First-principles data

TASK on r2SCAN geometries predicts that SnO$_2$:Mo (P42/mnm, 4.17% of the Sn sublattice, [Mo] = 1.1×10²¹ cm⁻³) (periodic array of neutral dopants, at the undoped r2SCAN lattice, no spin-orbit coupling) (remark: not checked against measurements) has a calculated band gap of the pristine host of 2.653 eV.

CCSD(T)//PBE0-D3(BJ) predicts that the gas-phase reaction In(SH)3 → In(SH)2 + SH (remark: not checked against measurements) has a BDE_298 of 297.5 kJ/mol.

r2SCAN + a Boltzmann size-effect model gives In1 Ru1 Sc2 (P4/mmm) ((110) top surface, current along [1-10], single crystal with fully diffuse surfaces) (remark: not checked against measurements; its bulk resistivity comes from a calculation that missed its lab check) a film resistivity ρ at t = 5 nm, T = 295 K of 53.8 micro-ohm cm, a film resistivity ρ at t = 10 nm, T = 295 K of 36.3 micro-ohm cm and a film resistivity ρ at t = 20 nm, T = 295 K of 26.8 micro-ohm cm.

a collision-limit estimate on ωB97M-V//PBE0-D3(BJ) predicts that the gas-phase reaction WCl5(NH2) → WCl5 + NH2 (remark: not checked against measurements; spin-orbit coupling is treated only roughly) has a log10 k$_∞$ (s⁻¹), upper bound, 200 °C of -3.9, a log10 k$_∞$ (s⁻¹), upper bound, 300 °C of 0.0 and a log10 k$_∞$ (s⁻¹), upper bound, 400 °C of 2.7.

DFT (r2SCAN) predicts that interfacial N at coincident Ru(0001)/TaN(0001) (WC type, Ta-terminated) (one solute atom per 1.01 nm², matched at 16:13 surface cells, rotated by 13.9°, TaN strained by 2.2% and 2.2%) (remark: not checked against measurements; an idealized interface, with no sites tried inside the TaN) has a segregation energy at the most stable site, relative to an interstitial site in bulk Ru (negative = favorable segregation) of -3.16 eV.

DFT (r2SCAN) predicts that an O vacancy holding one H in amorphous In-Ga-Zn oxide (In:Ga:Zn = 2:1:2) (mean over sites) (remark: a learned potential made the glass; not checked against measurements; in r2SCAN it would probably ionise first at some sites) has a lowest single-hop barrier from metal-bound H to hydroxyl, charge state +1 of 1.23 eV.

r2SCAN+rVV10 gives wurtzite AlN doped with 4.17% B on the cation sites ((0001) film at 0% biaxial strain, one quasi-random Al46B2N48 cell) a Bader charge of Al (average) of 2.50 e, a Bader charge of B (average) of 2.19 e and a Bader charge of N (average) of -2.49 e.

transition-state theory with Eckart tunneling on PW6B95-D3(BJ)//ωB97X-D3(BJ) predicts that the gas-phase reaction Hf(MeCp)2(CH3)2 + SiH3OH → Hf(OSiH3)(MeCp)2(CH3) + CH4 (second reactant: a molecular model of a lone silanol, in its smallest model; surface modeled: silica) (remark: not checked against measurements) has a log10 k at 100 °C (high-pressure limit, k in cm³ molecule⁻¹ s⁻¹) of -16.8, a log10 k at 200 °C (high-pressure limit, k in cm³ molecule⁻¹ s⁻¹) of -16.7, a log10 k at 300 °C (high-pressure limit, k in cm³ molecule⁻¹ s⁻¹) of -16.6 and a log10 k at 400 °C (high-pressure limit, k in cm³ molecule⁻¹ s⁻¹) of -16.5.